| Formula | Space group | System | Functional | Remark | Net spin on the atom (in its Voronoi cell) [electrons] |
|---|---|---|---|---|---|
| diamond cubic Si | Fd-3m | Au on Si's site next to interstitial F, charge 0, spin 1, about Cs symmetry, nucleus: Si with 4 Si at 2.34 to 2.36 Å, 3.74 Å from the atom with the most spin | PBEsol on HSE06 geometries | the ground state is unsure | 0.042 |
| 4H-carborundum | P63mc | vacancy–B defect pair (Vac_C–B_Si), 4H polytype, charge 0, spin 1/2, on the hexagonal site of C and the quasi-cubic site of Si, about Cs symmetry, nucleus: Si with 4 C at 1.88 Å, 3.04 Å from the atom with the most spin | r2SCAN on HSE06 geometries | - | 0.018 |